When USb (P63/mmc) (started as NiAs type) is calculated with GGA-PBEsol, the K0 is 72 GPa. Experimentally, USb (Fm-3m) has a bulk modulus of 73 GPa. When In₃Ga₄BAs₈ (P3m1, #156) is calculated with PET-OMAD-S (machine-learned potential), the K0 is 62 GPa. When MgTaRh₂ (P4/mmm, #123) is calculated with GGA-PBEsol, the K0 is 131 GPa. We ran LDA on MgSnO₂ (I4mm, #107) and found that its K0 is 67 GPa. When YTiPt₆ (P4/mmm, #123) is calculated with MACE-MPA-0 (machine-learned potential), the K0 is 216 GPa. When K₂FeSe₂O₆ (R3̄m, #166) is calculated with GGA-PBEsol, the K0 is 57 GPa. When Sn4Ge2S3Te3 (P2/m) is calculated with PET-MAD-S 1.6 (machine-learned potential), the K0 is 41 GPa. When MgAgGaSe₃ (Cm, #8) is calculated with GGA-PBEsol, the K0 is 55 GPa. We ran SevenNet-l3i5 (machine-learned potential) on HfZr₄C₄N (I4/mmm, #139) and found that its K0 is 232 GPa. When SO₂ (Aea2, #41) is calculated with rev-vdW-DF2, the K0 is 10 GPa. We ran PET-OMat-S (machine-learned potential) on Mg4ZrTaFe2Rh8 (I4/mmm) and found that its K0 is 161 GPa. We ran r²SCAN on TaCo (R3̄m, #166) (remark: doubtful: the cell is unstable against strain in DFT) and found that its K0 is 180 GPa.